According to HSE06, KNaBeGeCl6 in R3 (-1% biaxial strain in the (0001) plane) has a calculated electronic band gap of 5.35 eV. At the BLYP level, tetragonal Ag₄Ru₅ in I4/mmm shows a calculated electronic band gap of 0.00 eV. At the HSE06 level, tetragonal Cu₅Zn₄In in P4/mmm (ε_[110] = +0.8%, uniaxial) shows a calculated electronic band gap of 0.00 eV. At the HSE06 level, monoclinic ZrVMo₂N₄ in P2/m (P2/m configuration, 22% heteroatomic pairs) shows a calculated electronic band gap of 0.00 eV. At the HSE06 level, orthorhombic PdAg₂S in Cmcm shows a calculated electronic band gap of 0.00 eV. At the HSE06 level, trigonal MgCd₂Zn₃S₆ in P3m1 (+1% isotropic strain within the (11-20) plane) shows a calculated electronic band gap of 2.48 eV. According to HSE06, rhombohedral NaScS₂ in R-3m has a calculated electronic band gap of 2.68 eV. At the SCAN+rVV10 level, tetragonal VRh in P4/mmm (+3.38% shear, axes [110] and [001]) shows a calculated electronic band gap of 0.00 eV. According to sX-LDA, HfZrMoTiO8 in P222 (+1.6% uniaxial strain along [010]) has a calculated electronic band gap of 2.14 eV. According to HSE06, BaAg2GeSSe3 in Cm (-0.75% uniaxial strain along [100]) has a calculated electronic band gap of 1.13 eV. According to TM, tetragonal Mg₂BiI in P4/mmm has a calculated electronic band gap of 0.00 eV. At the LDA level, As4Te3S3 in Cm (+1.2% biaxial strain in the (001) plane) shows a calculated electronic band gap of 0.59 eV.